DFT results

[r²SCAN+rVV10] ZrNiCuZn (space group F-43m, #216), Mn on the Ni site, substituted fraction x = 1/8: electronic density of states near the Fermi level (within about 0.4 eV) = 0.655 states/eV per atom, spin polarisation near the Fermi level = -2.42 %, total magnetization of the cell = 3.378 μ_B, maximum site-projected spin moment = 3.940 μ_B